Calculated properties

| crystal | space group | method | magnetization M [μ_B/atom] |
|---|---|---|---|
| YCuAl3 | I4mm | r2SCAN | 0.0 |
| Li5Mn4Sb4 | P4mm | r2SCAN | 0.0 |
| AgCuF8 | Imm2 | PBE | 0.0 |
| TaTcO4Cl4 | Amm2 | vdW-DF3-opt2 | 0.0 |
| Ca3RhO6 | R-3c | r2SCAN | 0.0 |
| Sc3Au4Ga2 | Amm2 | r2SCAN | 0.0 |
| NiAs-type PtSb | P63/mmc | r2SCAN | 0.0 |
| LuCoTeO6 | P312 | r2SCAN | 0.0 |
| NaAlF4 | P2/c | r2SCAN | 0.0 |
| LiCrS2 | Pnnm | r2SCAN+rVV10 | 0.0 |
| LiNi2Zn5 | P4/mmm | r2SCAN | 0.0 |
| Sr2AuBrF2 | P4mm | PBE | 0.0 |